Calculated properties

| crystal | space group | case | method | remark | result |
|---|---|---|---|---|---|
| orthorhombic Mo2Ag3Co3 | Amm2 | - | WC | - | net magnetization 0.0 μ_B/atom |
| rhombohedral HfTiSnS6 | R-3 | R-3 ordering, 0% unlike pairs | LDA | doubtful: it includes the strain energy of another functional's geometry | formation energy from the elements -1.2 eV atom⁻¹ |